Calculated properties

We ran r2SCAN+SOC on Y4Po3Te [Pm-3m] (remark: doubtful: the cell and its end members may not have kept one structure) and found that its ΔH_mix relative to YPo (Fm-3m) and YTe (Fm-3m) is 7.577 meV per atom.